Computed values

Crystal & Case & Theory & Remark & Core-level Ta 4f binding-energy shift (relative to Ta on Hf's site at charge +1) [eV] & Initial-state part of the Ta 4f shift (relative to Ta on Hf's site at charge +1) [eV] & Final-state (screening) part of the Ta 4f shift (relative to Ta on Hf's site at charge +1) [eV] \\
\hline
monoclinic HfO$_2$ & $\mathrm{Ta_{Hf}}$-$\mathrm{Ca_{Hf}}$ pair, charge -1, atom: Ta with 7 O at 1.90 to 2.24 Å, part of the defect & r2SCAN ΔSCF & such values missed their lab check, which had only other elements; the frozen core may make Ta's shifts 10 to 20% too large & -0.60 & -0.62 & 0.02 \\